Simulation summary

compound, space group, theory, remark, mixing enthalpy with respect to P-42m NaSr₂LaTi₄O₁₂ and P-42m NaPb₂LaTi₄O₁₂ [meV/atom]
tetragonal La1 Na1 O12 Pb1 Sr1 Ti4, "P-42m, No. 111", MACE-MPA-0 (machine-learned potential), doubtful: the cell and its end members may not have kept one structure, -2.651